Computed values

AlBrI3 on Al-terminated Al3Ta(110) was studied in rev-vdW-DF2 (remark: a bond is so stretched that an adsorbate may be little more than its pieces; some starts fell apart, so it may be short-lived), where its shortest bond from adsorbate Al to surface Ta equals 2.72 Å, its shortest bond from adsorbate Al to surface Al equals 2.99 Å, its shortest bond from adsorbate Br to surface Al equals 2.61 Å, its shortest bond from adsorbate I to surface Al equals 2.87 Å and its longest Al-I bond length within the adsorbate equals 3.17 Å.